First-principles data

Formula, Case, Functional, Remark, Result
an isolated pair of neutral Te and Ir atoms, "lowest electronic state found, spin-unrestricted", scalar-relativistic r²SCAN, -, N_α − N_β at R = 1.6 Å 1; N_α − N_β at R = 1.8 Å 1; N_α − N_β at R = 2 Å 3; N_α − N_β at R = 2.2 Å 3
two-atom system of uncharged Kr and Rb in free space, "lowest electronic state found, spin-unrestricted", scalar-relativistic Hartree-Fock, unlike r2SCAN's, N_α − N_β at R = 0.35 Å 3; N_α − N_β at R = 0.9 Å 3
two-atom system of uncharged Al and Fe in free space, "lowest electronic state found, spin-unrestricted", scalar-relativistic MP2, "less sure, as one determinant describes the pair poorly; unlike r2SCAN's", N_α − N_β at R = 1.3 Å 1; N_α − N_β at R = 1.8 Å 5
an isolated pair of neutral P and Lu atoms, "lowest electronic state found, spin-unrestricted", scalar-relativistic MP2, unlike r2SCAN's, N_α − N_β at R = 0.45 Å 0.00; N_α − N_β at R = 1.2 Å 0.00
neutral Mg atom in vacuum, lowest spin-unrestricted state found, scalar-relativistic r²SCAN, -, net number of unpaired spins 0.00; highest occupied orbital energy -4.82 eV
two-atom system of uncharged Tc and I in free space, "lowest electronic state found, spin-unrestricted", scalar-relativistic PBE0, unlike r2SCAN's, N_α − N_β at R = 1.6 Å 4; N_α − N_β at R = 2.4 Å 4
two-atom system of uncharged H and Lu in free space, "lowest electronic state found, spin-unrestricted", scalar-relativistic r²SCAN, -, N_α − N_β at R = 1.3 Å 0.00; N_α − N_β at R = 1.4 Å 0.00; N_α − N_β at R = 1.5 Å 0.00
two-atom system of uncharged K and Kr in free space, "lowest electronic state found, spin-unrestricted", scalar-relativistic r²SCAN, -, N_α − N_β at R = 1.2 Å 1; N_α − N_β at R = 1.3 Å 1; N_α − N_β at R = 1.4 Å 1; N_α − N_β at R = 1.5 Å 1; N_α − N_β at R = 1.6 Å 1; N_α − N_β at R = 1.8 Å 1